{"formula": "WRu7", "sg": "P-6m2", "case": "(20-21)-oriented surface", "xc": "r2SCAN", "E_surf [J m-2]": 3.2}
{"formula": "GaSi4C4N", "sg": "C2", "case": "(10-2) surface", "xc": "r2SCAN", "E_surf [J m-2]": 2.9}
{"formula": "La16O23(O2)", "sg": "P1", "case": "(111)-oriented surface", "xc": "r2SCAN", "E_surf [J m-2]": 0.8}
{"formula": "ordered In0.25Ga0.75N", "sg": "Pmn21", "case": "(230)-oriented surface", "xc": "r2SCAN", "E_surf [J m-2]": 1.8}
{"formula": "CdIn3GeN5", "sg": "C2221", "case": "(011)-oriented surface", "xc": "r2SCAN", "E_surf [J m-2]": 1.6}
{"formula": "ZrTiSn2O6", "sg": "R3", "case": "(0001)-oriented surface", "xc": "r2SCAN", "E_surf [J m-2]": 0.0}
{"formula": "EuZn7V16O48", "sg": "C2/m", "case": "(001)-oriented surface", "xc": "r2SCAN", "remark": "perhaps lowered by a distortion", "E_surf [J m-2]": 1.1}
{"formula": "Mn2Os3Si", "sg": "Immm", "case": "(100)-oriented surface", "xc": "r2SCAN", "E_surf [J m-2]": 2.7}
{"formula": "Zr6Ni7Sn6", "sg": "P3m1", "case": "(11-20)-oriented surface, NSP calculation", "xc": "r2SCAN", "E_surf [J m-2]": 1.9}
{"formula": "LaLuSe3", "sg": "Pnma", "case": "(100)-oriented surface", "xc": "r²SCAN+rVV10", "E_surf [J m-2]": 0.8}
{"formula": "RaAg2GeS4", "sg": "P3121", "case": "(10-10)-oriented surface", "xc": "r²SCAN+rVV10", "E_surf [J m-2]": 0.6}
{"formula": "Ag2ScS2Cl", "sg": "P-3m1", "case": "(0001)-oriented surface", "xc": "r2SCAN", "E_surf [J m-2]": 0.2}
{"formula": "AlTaMoO6", "sg": "P21/c", "case": "(120)-oriented surface", "xc": "r²SCAN+rVV10", "E_surf [J m-2]": 1.9}
{"formula": "CaCoAlO4", "sg": "Pnma", "case": "(011)-oriented surface, NSP calculation", "xc": "r2SCAN", "E_surf [J m-2]": 1.7}
{"formula": "Pt5AlSi", "sg": "P4/mmm", "case": "(112)-oriented surface", "xc": "r2SCAN", "E_surf [J m-2]": 1.8}
{"formula": "SmCo2RuB2", "sg": "Cmmm", "case": "(110)-oriented surface", "xc": "r2SCAN", "E_surf [J m-2]": 2.4}